Simulation summary

Si(100)(2×1) with two H atoms per dimer (one on each Si), etch step (*Si)2(*SiH)SnH + HCl(g) → (*Si)2SnHCl + *SiH2 (HCl breaking the Sn-Si dimer bond; Sn in place of the reacting Si atom), 1.18 nm² surface cell by HSE06-D3(BJ)//r²SCAN+rVV10 (remark: not checked against measurements) → ΔE_ads prior to reaction (< 0 when bound) -0.18 eV, ΔE (separated reactants → product) -0.62 eV
α-cristobalite SiO2(101) with 4.9 single silanols per nm², reaction O-InMe2* + NH2 → O-InMe(CH2)* + NH3 (hydrogen abstraction by a radical; following O-H* + InMe3 → O-InMe2* + CH4; the grafted In is bonded to one O and one OH of the surface), 1.63 nm² cell by r²SCAN+rVV10 (remark: not checked against measurements; no other adsorption site was searched) → ΔE_ads of the pre-reaction complex (negative when bound) -0.25 eV